CoAg (P-6m2) (-3.6% uniaxial strain along [1-100]) was studied in WC, where its DOS near EF (about ±0.2 eV) equals 1.161 states/eV per atom, its mean carrier speed at the Fermi energy equals 2.953 10⁵ m/s, its DOS spin polarization near EF equals -75.22 % and its largest on-site spin moment equals 1.753 Bohr magnetons.

Within PBE, 2H-SiC (P = 15 GPa) is found to have a minimum optical phonon frequency ω_min at the Γ point (imaginary modes negative) of 254.6 cm⁻¹ and a relative permittivity εr (electronic contribution, averaged over directions) of 6.923. In experiments on SiC (2H, P63mc) at ambient pressure, the electronic permittivity is 6.84 (along c).